Simulation summary

Compound  Symmetry  Method  Lowest Γ-point phonon frequency excluding acoustic modes (imaginary reported as negative) [cm^-1]
YScZnAg  P4mm  PET-MAD-S 1.6 (machine-learned potential)  96.71